DFT results

- 4H-SiC, complex formed by a C antisite on the Si site and B at the Si position, 4H polytype, charge 0, spin 1/2, on the quasi-cubic site of Si and the quasi-cubic site of Si, about C1 symmetry, nucleus: Si with 4 C at 1.87 to 1.90 Å, 1.9 Å from the atom with the most spin: PBEsol on HSE06 geometries (remark: the isotropic part lacks core polarization) ²⁹Si isotropic hf coupling (A_xx + A_yy + A_zz)/3 24.3 MHz, anisotropic ²⁹Si hyperfine constant b (A∥ = a + 2b) 0.22 MHz
- diamond cubic Si in Fd-3m, complex formed by S at a substitutional site and As at a substitutional site, charge 0, spin 1/2, about Cs symmetry, nucleus: Si with 1 S at 2.30 Å and 3 Si at 2.33 to 2.35 Å, with the most spin, mean of 2 alike: r2SCAN on HSE06 geometries (remark: the cell is far too small for this state; the isotropic part lacks core polarization) ²⁹Si isotropic hf coupling (A_xx + A_yy + A_zz)/3 -40.0 MHz, anisotropic ²⁹Si hyperfine constant b (A∥ = a + 2b) -9.86 MHz